Simulation summary

Within r2SCAN+rVV10, RbBeAs (P6₃/mmc, #194) is found to have a largest principal effective mass of holes of 10.978 m_0, a VB1–VB2 splitting at the VBM of 0.00 eV, an average effective mass of the heavier carrier of 0.53 m_0 and an electron vs. hole anisotropy contrast of 6.7.
SnSiO₄ (P2/c, #13) was studied in r2SCAN, where its largest principal effective mass of holes equals 9.07 m_0, its VB1–VB2 splitting at the VBM equals 0.31 eV, its smallest splitting between the lowest and next conduction bands near the conduction band minimum equals 2.82 eV and its minimum energy spacing between the highest and second-highest valence bands near the band edge equals 0.00 eV.
Within r2SCAN, Cs₂AsP₂ (Fmmm, #69) is found to have a largest principal effective mass of holes of 1.804 m_0, a VB1–VB2 splitting at the VBM of 1.02 eV and a complexity factor N_v*K* for electrons of 1.2.
Within r2SCAN+rVV10, TlFeS₂ (C2/m, #12) is found to have a largest principal effective mass of holes of 4.55 m_0, a VB1–VB2 splitting at the VBM of 0.32 eV, a smallest splitting between the lowest and next conduction bands near the conduction band minimum of 0.00 eV and a minimum energy spacing between the highest and second-highest valence bands near the band edge of 0.06 eV.
CsTlBi2S4 (P2/m) was studied in r2SCAN, where its largest principal effective mass of holes equals 0.65 m_0, its VB1–VB2 splitting at the VBM equals 0.99 eV, its smallest splitting between the lowest and next conduction bands near the conduction band minimum equals 0.63 eV, its minimum energy spacing between the highest and second-highest valence bands near the band edge equals 0.64 eV, its energy separation between the CBM and the opposite-spin conduction band edge equals 0.00 eV and its energy separation between the VBM and the opposite-spin valence band edge equals 0.00 eV.
Within r2SCAN+rVV10, ThNI (P4/nmm) is found to have a largest principal effective mass of holes of 5.90 m_0, a VB1–VB2 splitting at the VBM of 0.00 eV, a smallest splitting between the lowest and next conduction bands near the conduction band minimum of 0.55 eV, a minimum energy spacing between the highest and second-highest valence bands near the band edge of 0.00 eV, an energy separation between the CBM and the opposite-spin conduction band edge of 0.00 eV and an energy separation between the VBM and the opposite-spin valence band edge of 0.00 eV.
CaPbSb2Br4 (P3m1) was studied in r2SCAN+rVV10, where its largest principal effective mass of holes equals 11.12 m_0, its VB1–VB2 splitting at the VBM equals 0.35 eV, its smallest splitting between the lowest and next conduction bands near the conduction band minimum equals 0.44 eV, its minimum energy spacing between the highest and second-highest valence bands near the band edge equals 0.31 eV and its mean in-plane effective mass of electrons m_e* equals 0.25 m_0.
SnNCl (Pmmn, #59) was studied in r2SCAN (remark: or more), where its largest principal effective mass of holes equals 50 m_0.